| formula | space group | theory | near-Fermi-level density of states (DOS, window half-width ≈ 0.2 eV) [states/eV per atom] |
|---|---|---|---|
| Ni₂Pt₃CoSi₃ | P3m1, no. 156 | TPSS | 0.436 |